a single Ag adatom on Ag(110) | r²SCAN+rVV10 | shortest distance to an Ag atom at the most stable adsorption site 2.70 angstrom | Δz from the clean surface's topmost atom, at the most stable binding site 1.25 angstrom | Bader charge at the lowest-energy site -0.02 e | magnitude of the adatom's Hirshfeld magnetic moment (spin only) at the lowest-energy site 0.00 Bohr magnetons